DFT results

Task: estimate the ωB97M-V//ωB97X-D3(BJ) result for the gas-phase reaction MoOCl4 + SiH3OH → MoO(OSiH3)Cl3 + HCl (second reactant: a molecular model of a lone silanol, in its smallest model; surface modeled: silica) (remark: not checked against measurements).
Answer: enthalpy change from reactants to products at 298 K -26.5 kJ/mol, molar Gibbs energy change on reaction at 100 °C and a pressure of 1 bar -22.5 kJ/mol, molar Gibbs energy change on reaction at 200 °C and a pressure of 1 bar -20.8 kJ/mol, molar Gibbs energy change on reaction at 300 °C and a pressure of 1 bar -19.2 kJ/mol and molar Gibbs energy change on reaction at 400 °C and a pressure of 1 bar -17.4 kJ/mol